SiO2(101) (α-cristobalite, 4.9 single silanols/nm²), band of the Si-O stretch of OH bonded to Ru and Si (one mode per cell) at the reacting site after the step O-Ru(C5H5)* + H2O → O-Ru(OH)* + CpH (earlier: RuCp2 binds at O-H and loses Cp as CpH), 1.6 nm² supercell by rev-vdW-DF2 (remark: not checked against measurements; the product may have lower forms) → infrared intensity per cell for polarization perpendicular to the surface 11 km/mol
amorphous InGaZnO4 with a surface OH density of 6.9 nm⁻², band of the W-F stretch of F bonded to W (mixed with the bend of OH bonded to two Zn; the lower in wavenumber of 2 such; one mode per cell) at the reacting site before the step O-H* + O-WF5* → (O)2WF4* + HF (earlier: WF6 binds at O-H and loses F as HF), 1.2 nm² supercell by rev-vdW-DF2 (remark: not checked against measurements; one small patch, and a learned potential made the glass) → infrared intensity per cell for polarization perpendicular to the surface 13 km/mol
H/Si(001)-(2×1), band of the wag of GeH2 bonded to two Si (mixed with the twist of GeH2 bonded to two Si; one mode per cell) at the reacting site before the step H* + H* → H2(g) (with one atom from each of two neighbouring top atoms that aren't dimerised (SiH-H and GeH-H); each site atom also has an outer H), 2.4 nm² supercell by r²SCAN+rVV10 (remark: not checked against measurements) → infrared intensity per cell for polarization perpendicular to the surface 0.0 km/mol
bare Mo(110), band of the torsion of CH3 bonded to three Mo (one mode per cell) at the reacting site after the step NMe2* → NMe* + CH3* (earlier: NMe2 is adsorbed alone), 1.1 nm² cell by r²SCAN+rVV10 (remark: not checked against measurements; the product may have lower forms) → infrared intensity per cell for polarization perpendicular to the surface 0.0 km/mol
bare (0001) surface of α-Al2O3, band of the rock of CH3 bonded to N (the 3rd highest in wavenumber of 4 such; one mode per cell) at the reacting site after the step SiMe2(NMe2)2 → SiMe2(NMe2)* + NMe2*, 1.4 nm² supercell by rev-vdW-DF2 (remark: not checked against measurements; other bonds also changed, which the equation doesn't show; the product may have lower forms) → infrared intensity per cell for polarization perpendicular to the surface 1.7 km/mol
β-Si3N4(0001) with 6.0 NH2 and 6.0 NH per nm², band of the rock of NH2 bonded to Si (6 modes per cell) at the reacting site before the step N-H* + HfBr4 → N-HfBr3* + HBr, 1.5 nm² cell by r²SCAN+rVV10 (remark: not checked against measurements) → infrared intensity per cell for polarization perpendicular to the surface 15 km/mol
bare Ru(0001), band of the in-plane vibration of H bonded to three Ru (the lower in wavenumber of 2 such; one mode per cell) at the reacting site after the step aniline → NHPh* + H* (aniline dissociates at a bond to H), 1.0 nm² cell by rev-vdW-DF2 (remark: not checked against measurements; the product may have lower forms) → infrared intensity per cell for polarization perpendicular to the surface 0.8 km/mol
amine-functionalized monoclinic HfO2(001) (3.8 bridging NH2 per nm², 3.8 bridging OH per nm²), band of the symmetric N-H stretch of NH2 bonded to two Hf (2 modes per cell) at the reacting site before the step N-H* + MoO2Cl2 → N-MoO2Cl* + HCl, 1.1 nm² supercell by GGA-PBEsol (remark: not checked against measurements) → infrared intensity per cell for polarization perpendicular to the surface 3.4 km/mol
bare Ir(111), band of the W-Cl stretch of Cl bonded to W (one mode per cell) at the reacting site after the step WCl5 → WCl4* + Cl*, 1.0 nm² cell by rev-vdW-DF2 (remark: not checked against measurements; the product may have lower forms) → infrared intensity per cell for polarization perpendicular to the surface 19 km/mol
pristine Al(111), band of the antisymmetric Mo-C stretch of C bonded to Mo and O (3 modes per cell) at the reacting site after the step Mo(CO)6 → Mo(CO)5* + CO*, 1.1 nm² supercell by GGA-PBEsol (remark: not checked against measurements; the product may have lower forms) → infrared intensity per cell for polarization perpendicular to the surface 0.1 km/mol
Si0.5Ge0.5(100) in which the dimer Si carries OH and the dimer Ge carries H, alternating sides along the row, band of the umbrella of CH3 bonded to N (6 modes per cell) at the reacting site after the step O-H* + Hf(NMe2)4 → O-Hf(NMe2)3* + HNMe2, 1.2 nm² supercell by GGA-PBEsol (remark: not checked against measurements; one random arrangement of the alloy; the product may have lower forms; rough, from few k-points) → IR intensity per cell summed over both in-plane directions 32 km/mol